Q: What does DFT (PBEsol) give for an Al monomer on the bare TiN(111) surface with Ti termination (unreacted with the surface) (remark: the same calculation in r2SCAN+rVV10 missed its lab check; the slab's magnetism may be an artefact)?
A: The binding energy against the free atom (positive if bound) is 3.86 eV.

Task: estimate the rev-vdW-DF2 result for the band of the antisymmetric C-H stretch of CH3 bonded to N (the higher in wavenumber of 2 such; 2 modes per cell) at the reacting site after the step N-H* + Hf(NEtMe)4 → N-Hf(NEtMe)3* + HNEtMe on AlN(10-10) surface with each top-layer Al capped by one NH2 and each top-layer N by one H (0.9 nm² cell) (remark: the product may have lower forms).
Answer: harmonic wavenumber (intensity-weighted mean) 2994 cm-1